First-principles data

| crystal | space group | theory | remark | total magnetic moment per atom [μB/atom] |
|---|---|---|---|---|
| SnAuLi | P63/mmc, no. 194 | r2SCAN+rVV10 | - | 0.00 |
| Br3F | Cm, no. 8 | r2SCAN+rVV10 | - | 0.00 |
| K2LiAuS2 | Cccm | r2SCAN+rVV10 | - | 0.00 |
| FeWTa2 | Fm-3m, no. 225 | r2SCAN | the magnetic order is undecided | 0.00 |
| LiCaMg | Cmcm | r2SCAN | - | 0.00 |
| IrCa4N3 | Amm2, no. 38 | r2SCAN+rVV10 | - | 0.00 |
| TaO(PO4) | P21/c | r2SCAN | - | 0.00 |
| Al5Ag2Li | R-3m, no. 166 | r2SCAN | - | 0.00 |